{"formula": "C₁₈H₁₀FeN₆Pd", "sg": "Pnnm", "xc": "r2SCAN+SOC", "spin splitting ΔEVB [meV]": 0.00, "spin-splitting coefficient αVB [eV Å]": 0.00, "CB spin splitting [meV]": 0.00, "conduction-band spin-splitting constant α [eV Å]": 0.00}
{"formula": "Y₂Ni₅C₃", "sg": "P4/mbm", "xc": "r2SCAN meta-GGA", "ε2 at 0.5 eV excluding the intraband (Drude) term": 57, "ε2 at 0.75 eV excluding the intraband (Drude) term": 39, "ε2 at 1 eV excluding the intraband (Drude) term": 26, "ε2 at 1.25 eV excluding the intraband (Drude) term": 27, "ε2 at 1.5 eV excluding the intraband (Drude) term": 25, "ε2 at 2 eV excluding the intraband (Drude) term": 13}